At the PBEsol+DMFT level, the (100) surface of BaEr2NiO5 (Immm) (3.7 Å film) shows a largest local d moment surviving at long times in the paramagnet of 1.865 Bohr magnetons and an instantaneous d-shell moment (maximum over sites) of 1.909 Bohr magnetons.
According to PBEsol+DMFT, the Mn_V defect (site 3 of 3) in C3N4Ti4V3 (#160) (Mn doping level: 11.1%) has a largest local d moment surviving at long times in the paramagnet of 3.840 Bohr magnetons and an instantaneous d-shell moment (maximum over sites) of 4.006 Bohr magnetons.
According to PBEsol+DMFT, the (0 1 0) surface plane of zirconium vanadium sulfide (ZrVS4) (#7) (film thickness 6.0 Å) has a largest local d moment surviving at long times in the paramagnet of 1.130 Bohr magnetons, an instantaneous d-shell moment (maximum over sites) of 1.890 Bohr magnetons and a quasiparticle mass enhancement 1/Z of 3.311.
According to PBEsol+DMFT, the neutral v_O defect (site 5 of 5) in strontium calcium iron oxide (Sr3CaFe4O12) (#38) (calculated in a cell of 40 atoms) has a largest local d moment surviving at long times in the paramagnet of 3.967 Bohr magnetons and an instantaneous d-shell moment (maximum over sites) of 4.094 Bohr magnetons.